Formula & Space group & System & Theory & Remark & net magnetization [μB per atom] \\
\hline
AgSnMnTe3 & - & (001) film, about 9 Å thick (on the ordered crystal's own axes), with S for the outermost Te & DFT-PBEsol & - & 0.67 \\
LaNi9In2 & P4/mbm & (100) surface, 12.3 Å film & DFT-r2SCAN & - & 0.32 \\
Ir$_5$Co$_4$ (110) & #139 & 11.0 Å film & DFT-PBEsol & not the ground state & 0.49 \\
Cu3GeO4 & Pmn21 & - & HSE12 & - & 0.12 \\